| Crystal | Symmetry | Functional | Result |
|---|---|---|---|
| WPd₂ | Immm | EAM (force field) | volume 16.1 A^3/atom |
| CaCdHgF₆ | Imm2 | PBEsol | electron effective mass 0.47 m0 |